DFT results

Ge5SSe3Te in R3m, at 3 GPa by DFT (PBEsol) (remark: without LO-TO splitting) => highest optical phonon frequency at Γ 242 cm⁻¹
Sr2OPo in P4/nmm, +3% shear strain between [001] and [110] by DFT (r2SCAN) => calculated minimum direct band gap 2.244 eV